Simulation summary

## Sc2Ni3Zn (space group #194), (10-10)-oriented surface, 12.9 Å film
PBEsol results
specific surface energy: 1.93 J/m2

## ZrMo4 (space group #87), (100)-oriented surface, 7.2 Å film
PBEsol results
specific surface energy: 2.78 J/m2

## CuBiS2 (space group #166), (11-20)-oriented surface, 6.3 Å film
r2SCAN results
specific surface energy: 0.42 J/m2

## NbRh (space group #51), (110)-oriented surface, 5.1 Å film
HSEsol results
remark: doubtful: it includes the strain energy of another functional's geometry
specific surface energy: 2.75 J/m2

## AlSiP3 (space group #62), (100)-oriented surface, 11.7 Å film
SCAN results
remark: doubtful: it includes the strain energy of another functional's geometry
specific surface energy: 0.94 J/m2

## AgZn4 (space group C2/m), (001) surface, 11.6 Å film
HSEsol results
remark: doubtful: it includes the strain energy of another functional's geometry
specific surface energy: 1.04 J/m2

## BaAuSbSe3 (space group #11), (010)-oriented surface, 4.1 Å film
PBEsol results
specific surface energy: 0.32 J/m2

## Hf6AlN (space group R-3), (11-20) surface, 4.1 Å film
r2SCAN results
specific surface energy: 2.14 J/m2

## NpRu2Si2 (space group I4/mmm), (100) surface, 4.1 Å film
PBEsol results
specific surface energy: 2.29 J/m2

## CrCo (space group #51), (001)-oriented surface, 8.6 Å film
MEAM (force field) results
specific surface energy: 1.84 J/m2

## FrSeO2F (space group P21/m), (010) surface, 16.5 Å film
BEEF-vdW results
remark: doubtful: it includes the strain energy of another functional's geometry
specific surface energy: 0.22 J/m2

## AlSb (space group P42/mnm), (100) surface, 11.2 Å film
r²SCAN+D3(BJ) results
specific surface energy: 0.52 J/m2

## MnAgZn (space group #129), (100)-oriented surface, 6.9 Å film
r2SCAN results
remark: doubtful: it includes the strain energy of another functional's geometry
specific surface energy: 1.13 J/m2

## Ru2CuAl3 (space group #129), (100)-oriented surface, 8.5 Å film
r²SCAN+SOC results
specific surface energy: 1.97 J/m2

## PtAg3 (space group #221), (311)-oriented surface, 7.3 Å film
EAM (force field) results
specific surface energy: 1.43 J/m2

## CaLa4Ag5 (space group #123), (110)-oriented surface, 5.2 Å film
PBEsol results
specific surface energy: 0.81 J/m2